{"formula": "As4Cd2SiSn", "sg": "I-4", "case": "temperature: 300", "xc": "Boltzmann equation in the hybrid HSE06", "orientationally averaged κph at room temperature from the BTE with HSE06 force constants [W/(m·K)]": 6.89, "lattice thermal conductivity along the least conductive direction at room temperature (BTE, HSE06) [W/(m·K)]": 6.56, "HSE06 Boltzmann-transport lattice thermal conductivity anisotropy (highest/lowest direction) at room temperature": 1.07, "mean relative phonon linewidth at room temperature (BTE, HSE06) [%]": 1.09}
{"formula": "tetragonal tungsten bronze Nb5O15Sr3", "xc": "r2SCAN meta-GGA", "signed spin polarisation of the current (majority +, minority −) [%]": 0.00, "lowest Drude plasma frequency in any crystal direction [eV]": 1.28, "maximum plasma frequency over all directions [eV]": 3.39, "ρλ product [10⁻¹⁶ Ω m²]": 48.1, "ρλ along the best axis [10⁻¹⁶ Ω m²]": 21.7, "ρλ figure of merit along the least favorable axis [10⁻¹⁶ Ω m²]": 121.6}